Calculated properties

crystal; space group; case; measured; functional; remark; result
rhombohedral RbSnBr3; R3c, no. 161; -; -; r2SCAN, of the electrons alone, at long wavelengths; -; "double refraction 0.115; refraction index 2.046"
tetragonal CsLaF4; P4/mmm, no. 123; -; -; r2SCAN; -; "density 4.88 g/cm3; signed distance to the hull of all other phases (positive above) 23 meV per atom; cohesive energy 5.32 eV/atom"
cubic LuZrRh2; Fm-3m, no. 225; -; -; r2SCAN; -; "density 10.83 g/cm3; signed distance to the hull of all other phases (positive above) 44 meV per atom; cohesive energy 6.13 eV/atom; density of states at the Fermi level 0.79 per eV per atom"
cubic Na15Pb4; I-43d, no. 220; -; -; r2SCAN; -; "density 3.39 g/cm3; signed distance to the hull of all other phases (positive above) -22 meV per atom; cohesive energy 1.66 eV/atom; density of states at the Fermi level 0.44 per eV per atom"
1T-TaS2; -; -; -; r2SCAN; -; "planar-surface αs 56 %; visible light transmission (VLT) at 200 nm film thickness 0.0 %"
tetragonal Ta2Be; I4/mcm, no. 140; -; -; PBEsol; -; "superconducting coherence length in the clean limit 136 nm; λ⟨ω²⟩ 361 meV²; superconducting gap variation over the Fermi surface 43 %; London penetration depth λL in the clean limit 57 nm; electron-phonon-coupling-weighted log-average phonon energy 15.1 meV"
hexagonal NbPtP; P-6m2, no. 187; -; -; PBE; -; net spin moment 0.0 μB/atom
hexagonal ThMgGa; P-62m, no. 189; -; -; r2SCAN; -; mean atomic volume 24 Å³/atom
tetragonal CeTcPN; P4/nmm, no. 129; -; -; r2SCAN; -; "maximum local magnetic moment 0.26 μB; saturation magnetization 0.05 T; unsigned degree of spin polarisation at EF 10 %; magnetic energy difference ΔE = E_other − EFM (lowest-energy other order) 7 meV per magnetic atom"
monoclinic Cs2NiSe4; C2/m, no. 12; -; -; HSE06; -; calculated band gap 1.7 eV
tetragonal TbFe2B2; I4/mmm, no. 139; -; -; PBEsol; 4f moments left out; "maximum local magnetic moment 0.64 μB; saturation magnetization 0.00 T; unsigned degree of spin polarisation at EF 0.0 %; magnetic energy difference ΔE = E_other − EFM (lowest-energy other order) -6 meV per magnetic atom"
cubic Cu3TaTe4; P-43m, no. 215; -; -; r2SCAN+rVV10; -; "hole effective mass in the heaviest direction 0.56 m0; splitting between the top two valence bands at the VBM 0.00 eV; minimum interband spacing to the next-higher band over near-edge electron states 0.37 eV; smallest energy separation to the next band among states near the valence band maximum 0.00 eV; complexity factor Nv*K* for electrons 3.6"
TiCuHg2; F-43m; -; -; r2SCAN; -; "density 12.19 g/cm3; signed distance to the hull of all other phases (positive above) 233 meV per atom; cohesive energy 2.22 eV/atom; density of states at the Fermi level 0.40 per eV per atom"
monoclinic Pb2CuIn3S7; Cm, no. 8; -; -; r2SCAN; -; mean atomic volume 22 Å³/atom
rhombohedral Zn2AsPSe6; R3, no. 146; -; -; r2SCAN+rVV10; -; "electron effective mass for density of states calculations 0.40 m0; lightest principal electron mass 0.21 m0; electron effective mass in the heaviest direction 1.86 m0; CB to CB+1 separation ΔE at the CBM k-point 0.76 eV; hole DOS mass 3.33 m0; smallest principal effective mass of holes 0.50 m0"
orthorhombic InAl2P3; Imm2, no. 44; -; -; r2SCAN+rVV10; -; mean atomic volume 22 Å³/atom
hexagonal NbCrSi; P-62m, no. 189; -; -; PBE; -; spin polarization of the current (negative for minority spin) 0.0 %
lambda-LaBO3; -; -; refractive index = 1.882 (at 589 nm, greatest principal value); r2SCAN, of the electrons alone, at long wavelengths; -; "refraction index 1.893; double refraction 0.099"
orthorhombic RbAuTe; Pmma, no. 51; -; -; r2SCAN; -; ε(0) 10
Rb(AsF3)(BF4); P-1; -; -; r2SCAN; -; mean atomic volume 16 Å³/atom
orthorhombic W2MoMnB4; Pmm2, no. 25; -; -; r2SCAN; -; "maximum local magnetic moment 2.52 μB; saturation magnetization 0.39 T; unsigned degree of spin polarisation at EF 11 %; magnetic energy difference ΔE = E_other − EFM (lowest-energy other order) 8 meV per magnetic atom"
Cs2SnBiAs; Pbam; -; -; HSE06; -; calculated direct band gap 1.11 eV
tetragonal La2Lu3Pd2Ag2; I4/mmm, no. 139; element: La; -; r2SCAN, harmonic; -; square root of the one-axis MSD of lanthanum atoms at 298 K calculated with the r²SCAN functional 0.151 Å
orthorhombic DySBr; Pmmn, no. 59; -; -; r2SCAN+D4; -; mean atomic volume 30 Å³/atom
hexagonal BaAuGa; P-6m2, no. 187; -; -; r2SCAN; -; "density 7.90 g/cm3; cohesive energy 3.44 eV/atom; density of states at the Fermi level 0.434 per eV per atom"
hexagonal YNi3B2; P6/mmm, no. 191; -; -; r2SCAN+rVV10; -; formation energy from the elements -0.5 eV/atom
tetragonal MgZrIr2; P4/mmm, no. 123; -; -; r2SCAN; -; net spin moment 0.0 μB/atom
hexagonal CaGa2N2; P63/mmc, no. 194; -; -; r2SCAN; -; formation energy from the elements -0.8 eV/atom
tetragonal BaPd3P; P4/nmm, no. 129; -; -; r2SCAN; -; "spectral width of the hyperbolic region 0.00 eV; CIELAB chroma 11; lightness L* 75; a* value -3; b* value 11; minimum plasma frequency over polarization directions 2.96 eV"
BiCl3; Pnnm; -; -; r2SCAN+D4; -; calculated band gap 3.3 eV
K3Na3(NO2)Br5; P1; compare: mixture; -; LDA; -; "LDA equilibrium volume 24.09 Å³/atom; LDA formation energy -1.514 eV/atom"
orthorhombic Cs2LiAlAs2; Ibam, no. 72; -; -; r2SCAN; -; optical dielectric constant calculated with r2SCAN 6.31